Computed values

- Rh3Li2Si5 (Ibam): r2SCAN D_calc 5.14 g/cm3, energy relative to competing phases 48 meV/atom, cohesive energy per atom 4.87 eV per atom, DOS at E_F 0.27 per eV per atom
- RuIn3 (P42/mnm): r2SCAN D_calc 8.22 g/cm3, energy relative to competing phases -241 meV/atom, cohesive energy per atom 3.62 eV per atom
- Rh2GaScO6 (R3): r2SCAN D_calc 6.48 g/cm3, energy relative to competing phases 79 meV/atom, cohesive energy per atom 5.34 eV per atom
- AlGaBaO4 (P63): r2SCAN D_calc 4.62 g/cm3, energy relative to competing phases 10 meV/atom, cohesive energy per atom 5.69 eV per atom
- KSi2P3 (C2/c): r2SCAN D_calc 2.31 g/cm3, energy relative to competing phases -81 meV/atom, cohesive energy per atom 3.84 eV per atom
- TaBaO3 (Pm-3m): r2SCAN D_calc 8.88 g/cm3, energy relative to competing phases 40 meV/atom, cohesive energy per atom 6.85 eV per atom, DOS at E_F 0.23 per eV per atom
- Bi3Y17HF59 (Pm): r2SCAN D_calc 5.53 g/cm3, energy relative to competing phases 27 meV/atom, cohesive energy per atom 5.77 eV per atom
- In3ZnAs3Te (R3m): r2SCAN+rVV10 D_calc 5.62 g/cm3, cohesive energy per atom 3.04 eV per atom
- CsRb5BaSi8O20 (P1): r2SCAN D_calc 3.54 g/cm3, energy relative to competing phases 48 meV/atom, cohesive energy per atom 5.66 eV per atom
- SbPo2Te2 (R-3m): rev-vdW-DF2 D_calc 7.77 g/cm3, DOS at E_F 0.65 per eV per atom
- NaAsP2O7 (P1): r2SCAN D_calc 3.26 g/cm3, energy relative to competing phases 43 meV/atom, cohesive energy per atom 4.85 eV per atom
- orthorhombic CaVO3 (Pnma): r2SCAN+U D_calc 4.29 g/cm3, energy relative to competing phases -3 meV/atom [lab value: density 4.291 g/cm³ (perovskite type, X-ray cell volume)]
- Hf3MgCN3 (Pm-3m): r2SCAN D_calc 11.04 g/cm3, energy relative to competing phases -22 meV/atom, cohesive energy per atom 6.99 eV per atom, DOS at E_F 0.11 per eV per atom
- PtNiS2Cl2 (R-3m): r2SCAN+rVV10 D_calc 5.40 g/cm3, energy relative to competing phases 9 meV/atom, cohesive energy per atom 4.08 eV per atom
- KNaCu6S4 (P-3m1): r2SCAN+rVV10 D_calc 3.73 g/cm3, energy relative to competing phases 55 meV/atom, cohesive energy per atom 3.77 eV per atom
- Zr4Lu2O11 (Cm): r2SCAN D_calc 7.24 g/cm3, energy relative to competing phases 3 meV/atom, cohesive energy per atom 7.47 eV per atom